Computed values

When SiH3Cl adsorbed on Si(100)-(2×1), with one H on each dimer atom (1.18 nm² cell) is calculated with transition-state theory on HSE06-D3(BJ)//r2SCAN+rVV10 (remark: not checked against measurements), the base-10 logarithm of the rate constant for desorption of the intact molecule in s⁻¹ at 150 °C is 12.0, the base-10 logarithm of the rate constant for desorption of the intact molecule in s⁻¹ at 250 °C is 12.6 and the base-10 logarithm of the rate constant for desorption of the intact molecule in s⁻¹ at 350 °C is 13.1.
When tricarbonyl(cycloheptatriene)molybdenum adsorbed on a full inhibitor layer of butanethiol (bound by BuSH → C4H9S* + ½ H2; 5.9 per nm²) on bare Mo(110) (1.54 nm² cell) is calculated with transition-state theory on optB88-vdW//r2SCAN+rVV10 (remark: not checked against measurements; with estimated vibrations), the base-10 logarithm of the rate constant for desorption of the intact molecule in s⁻¹ at 150 °C is 12.0.
We ran transition-state theory on optB88-vdW//r2SCAN+rVV10 on tetrakis(dimethylamido)hafnium adsorbed on a full inhibitor layer of ethanol (bound by EtOH + OH* → C2H5O* + H2O; 5.6 per nm²) on native copper oxide modeled as Cu2O(100) with 5.6 bridging OH nm⁻² (1.43 nm² cell) (remark: not checked against measurements; with estimated vibrations) and found that its base-10 logarithm of the rate constant for desorption of the intact molecule in s⁻¹ at 150 °C is 11.0 and its base-10 logarithm of the rate constant for desorption of the intact molecule in s⁻¹ at 250 °C is 12.5.
We ran transition-state theory on rev-vdW-DF2//r2SCAN+rVV10 on bis(tert-butylimido)bis(dimethylamido)molybdenum adsorbed on a full inhibitor layer of acetic acid (bound by AcOH + OH* → C2H3O2* + H2O; 3.4 per nm²) on OH-terminated amorphous SiO2 (4.1 OH nm⁻²) (1.45 nm² cell) (remark: not checked against measurements; one patch of a glass that a learned potential made; the slab has a lower form; with estimated vibrations) and found that its base-10 logarithm of the rate constant for desorption of the intact molecule in s⁻¹ at 150 °C is 11.8.
We ran transition-state theory on rev-vdW-DF2//r2SCAN+rVV10 on bis(tert-butylimido)bis(dimethylamido)molybdenum adsorbed on a full inhibitor layer of acetylacetone (enol) (bound by Hacac + NH2* → C5H7O2* + NH3; 3.4 per nm²) on amorphous Si3N4 with 4.3 NH2 and 4.3 NH per nm² (1.16 nm² cell) (remark: not checked against measurements; crowded by its periodic images; one patch of a glass that a learned potential made; the slab has a lower form; with estimated vibrations) and found that its base-10 logarithm of the rate constant for desorption of the intact molecule in s⁻¹ at 150 °C is 11.7.
When HfCl4 adsorbed on a full inhibitor layer of butanethiol (bound by BuSH → C4H9S* + ½ H2; 5.6 per nm²) on bare TiN(100) (1.78 nm² cell) is calculated with transition-state theory on optB88-vdW//r2SCAN+rVV10 (remark: not checked against measurements; the reference layer relaxed to a lower form; with estimated vibrations), the base-10 logarithm of the rate constant for desorption of the intact molecule in s⁻¹ at 150 °C is 12.6.
We ran transition-state theory on rev-vdW-DF2//r2SCAN+rVV10 on tricarbonyl(2,3-dimethylbutadiene)ruthenium adsorbed on a full inhibitor layer of acetylacetone (enol) (bound by Hacac → C5H7O2* + ½ H2; 2.5 per nm²) on clean ruthenium (0001) surface (1.57 nm² cell) (remark: not checked against measurements; it binds more strongly between the inhibitors; rates may be too high at low temperature; with estimated vibrations) and found that its base-10 logarithm of the rate constant for desorption of the intact molecule in s⁻¹ at 150 °C is 11.9.
We ran transition-state theory on rev-vdW-DF2//r2SCAN+rVV10 on (cyclopentadienyl)tris(dimethylamido)hafnium adsorbed on a full inhibitor layer of methanesulfonic acid (bound by MeSO3H → CH3SO3* + ½ H2; 6.1 per nm²) on clean tungsten (110) surface (1.48 nm² cell) (remark: not checked against measurements; with estimated vibrations) and found that its base-10 logarithm of the rate constant for desorption of the intact molecule in s⁻¹ at 150 °C is 11.8.
We ran transition-state theory on optB88-vdW//r2SCAN+rVV10 on (cyclopentadienyl)tris(dimethylamido)hafnium adsorbed on a full inhibitor layer of benzenethiol (bound by PhSH → C6H5S* + ½ H2; 5.4 per nm²) on clean copper (111) surface (1.48 nm² cell) (remark: not checked against measurements; with estimated vibrations) and found that its base-10 logarithm of the rate constant for desorption of the intact molecule in s⁻¹ at 150 °C is 9.8, its base-10 logarithm of the rate constant for desorption of the intact molecule in s⁻¹ at 250 °C is 11.6 and its base-10 logarithm of the rate constant for desorption of the intact molecule in s⁻¹ at 350 °C is 12.8.
We ran transition-state theory on optB88-vdW//r2SCAN+rVV10 on a full inhibitor layer of (dimethylamino)trimethylsilane (bound by SiMe3(NMe2) → SiMe3(NMe2)*) on F-terminated amorphous Al2O3 (7.2 F nm⁻²) (1.11 nm² cell, 0.9 molecules per nm²) (remark: r2SCAN+rVV10 missed its lab check on layers' densities and losses; one more molecule would fit; one patch of a glass that a learned potential made; the slab has a lower form) and found that its base-10 logarithm of the rate constant for desorption of the intact molecule in s⁻¹ at 150 °C is -2.5, its base-10 logarithm of the rate constant for desorption of the intact molecule in s⁻¹ at 250 °C is 1.8, its base-10 logarithm of the rate constant for desorption of the intact molecule in s⁻¹ at 350 °C is 4.7 and its base-10 logarithm of the rate constant for desorption of the intact molecule in s⁻¹ at 450 °C is 6.7.
We ran transition-state theory on optB88-vdW//r2SCAN+rVV10 on a full inhibitor layer of diethyl sulfide (bound by Et2S → Et2S*) on OH-terminated amorphous HfO2 (6.7 OH nm⁻²) (1.19 nm² cell, 2.5 molecules per nm²) (remark: r2SCAN+rVV10 missed its lab check on layers' densities and losses; one patch of a glass that a learned potential made; this layer may not form) and found that its base-10 logarithm of the rate constant for desorption of the intact molecule in s⁻¹ at 150 °C is 7.4, its base-10 logarithm of the rate constant for desorption of the intact molecule in s⁻¹ at 250 °C is 9.2, its base-10 logarithm of the rate constant for desorption of the intact molecule in s⁻¹ at 350 °C is 10.4 and its base-10 logarithm of the rate constant for desorption of the intact molecule in s⁻¹ at 450 °C is 11.3.
We ran transition-state theory on ωB97M-V//r2SCAN+rVV10 on tetrakis(dimethylamido)hafnium adsorbed on a full inhibitor layer of (dimethylamino)trimethylsilane (bound by SiMe3(NMe2) + H* → SiC3H9* + C2H7N; 3.0 per nm²), less one molecule per cell, on hydroxylated monoclinic ZrO2(-111), with 4.5 bridging OH per nm² (1.33 nm² cell) (remark: not checked against measurements; with estimated vibrations) and found that its base-10 logarithm of the rate constant for desorption of the intact molecule in s⁻¹ at 150 °C is 10.9.